We ran DFT (PBEsol) on a Pb-for-Sn substitution (PbSn) (site 3 of 6) in Sn6SiGe7 [R3m, No. 160] (doped with 16.7% lead) and found that its D(E) averaged from about 0.4 eV below to about 0.4 eV above EF is 0.138 states/eV per atom.
We ran optB86b-vdW on a neutral P vacancy (VP) (site 1 of 3) in Y2RuNi3P4 [P-4m2, No. 115] (cell size N_atoms = 30) and found that its D(E) averaged from about 0.4 eV below to about 0.4 eV above EF is 0.520 states/eV per atom.
When Fe8MnSi15 [I4mm, No. 107] is calculated with hybrid DFT (HSE06), the D(E) averaged from about 0.4 eV below to about 0.4 eV above EF is 0.107 states/eV per atom, the spin polarization near the Fermi level is 29.77 % and the highest spin moment of any atom is 3.933 Bohr magnetons.
When Yb2MnS4 [Fd-3m] is calculated with mTASK (remark: 4f moments left out), the D(E) averaged from about 0.4 eV below to about 0.4 eV above EF is 0.000 states/eV per atom and the highest spin moment of any atom is 4.501 Bohr magnetons.
We ran mBEEF on Ti2W [I4/mmm, No. 139] and found that its D(E) averaged from about 0.4 eV below to about 0.4 eV above EF is 1.497 states/eV per atom.
We ran rev-vdW-DF2 on a Sb-for-vanadium substitution (Sb_V) (12-fold site) in V5S4 [I4/m, No. 87] (1 out of 15) and found that its D(E) averaged from about 0.4 eV below to about 0.4 eV above EF is 0.767 states/eV per atom.
When a neutral Fe vacancy in Ta4FeZn [P4/mcc] (24-atom cell) is calculated with hybrid DFT (HSE06), the D(E) averaged from about 0.4 eV below to about 0.4 eV above EF is 0.747 states/eV per atom.
When a neutral Ag vacancy (VAg) (next to 8 Ag and 5 Cu) in Ag4Cu3 [I4mm, No. 107] (cell size N_atoms = 35) is calculated with DFT (r2SCAN), the D(E) averaged from about 0.4 eV below to about 0.4 eV above EF is 0.276 states/eV per atom.